Calculated properties

Ni7Mn23O40 (space group C2, #5) / r²SCAN+U / formation energy -1.87 eV/atom
CuS2 (copper disulfide) (space group P2/m, #10) / r²SCAN+rVV10 / formation energy -0.18 eV/atom
NaMn2NS (space group P4mm, #99) / the RPA on the spins' coupling (on r²SCAN+U's orbitals) / lead of parallel spins by the RPA -415 meV per magnetic atom
GeS4 (space group C2, #5) / r²SCAN+rVV10 / calculated least direct gap 2.26 eV
SrSnC (space group Cmmm) / r2SCAN meta-GGA / net magnetic moment 0.00 μB/atom
CrMnAsF (space group Pmmn, #59) / r²SCAN+rVV10 / largest atomic moment 4.34 μB / magnetisation 0.02 T / size of the spin polarisation at Fermi level 1 % / lead of parallel spins over the best other order -105 meV per magnetic atom
NiNb2O6 (nickel niobate) (space group P42/mnm, #136) / r²SCAN+U / net magnetic moment 0.00 μB/atom
K2CuBi (space group Cmcm, #63) / r2SCAN meta-GGA / calculated band gap 1.12 eV
IrSb2O5 (space group Cc, #9) / r²SCAN+rVV10 / formation energy -1.26 eV/atom
MgNbFe2P2 (space group P4/nmm, #129) / r2SCAN meta-GGA / density 5.80 g/cm³ / energy above competing phases 102 meV/atom / cohesive energy 4.62 eV/atom / states at Fermi level 0.53 per eV per atom
Ni2SiO5 (space group P-1, #2) / HSE06 hybrid DFT / volume 9.6 Å³/atom
Ca2MoCu (space group Pmc21) / r2SCAN meta-GGA / density 3.58 g/cm³ / energy above competing phases 75 meV/atom / cohesive energy 3.41 eV/atom / states at Fermi level 0.73 per eV per atom
MgSi2Se5 (space group Cmcm, #63) / r²SCAN+rVV10 / volume 25.4 Å³/atom
MgHg3Te4 (space group P-43m, #215), (210) face / r²SCAN+rVV10 / surface energy 0.30 J/m2
Pt2Se (space group Pm) / r²SCAN+rVV10 / calculated band gap 0.00 eV
VAu5BeSb3 (space group Pmma, #51) / r²SCAN+rVV10 / formation energy 0.02 eV/atom